Computed values

With r2SCAN, we obtain for an Rh atom occupying an Mo site in amorphous MoN (mean over sites) (remark: not checked against measurements; a learned potential made the glass; sites were chosen for an easy hop of the host's atom) a barrier to hop into a neighbouring Mo vacancy of 0.79 eV. Calculations on an Ru atom occupying an Mo site in amorphous MoN (mean over sites) with RPBE on r²SCAN geometries (remark: not checked against measurements; a learned potential made the glass; sites were chosen for an easy hop of the host's atom) yield a barrier to hop into a neighbouring Mo vacancy of 1.10 eV.